Calculated properties

L12 Fe3Pt (Pm-3m), at 3 GPa by PW91 -> theoretical band gap 0.0 eV
GeLi2S3 (Cmc2_1, No. 36) by rSCAN -> theoretical band gap 2.8 eV